First-principles data

Cu2Sb2Se5, sheet; r2SCAN+SOC; DOS within ~0.4 eV of E_F: 0.542 states/eV per atom
La2Ni4AuSb3 (space group P-4m2, #115); r2SCAN; DOS within ~0.4 eV of E_F: 0.563 states/eV per atom
Ag3CuAl2 (space group P3m1, #156), silicon replacing aluminum (Si_Al) (site 2 of 2), 1 in 8; HSE12s; DOS within ~0.4 eV of E_F: 0.273 states/eV per atom
TaTi7Si7Ge (space group Pm, #6); optB88-vdW; DOS within ~0.4 eV of E_F: 0.584 states/eV per atom
TiAgAl2 (space group I-4m2); r2SCAN+SOC; DOS within ~0.4 eV of E_F: 0.747 states/eV per atom
HfTi9Ge6 (space group P312, #149), aluminum replacing germanium (Al_Ge), 1 in 12; PBEsol; DOS within ~0.4 eV of E_F: 0.737 states/eV per atom
NaPt3O4 (space group Pm-3n, #223), manganese replacing platinum (Mn_Pt), 1 in 12; PBEsol; DOS within ~0.4 eV of E_F: 0.213 states/eV per atom; spin polarisation near the Fermi level: 15.74 %; net spin magnetic moment per cell: 3.524 μB; maximum atom-resolved spin moment: 2.990 μB
HfZr4Ti2N7 (space group R3m, #160); HSE06; DOS within ~0.4 eV of E_F: 0.299 states/eV per atom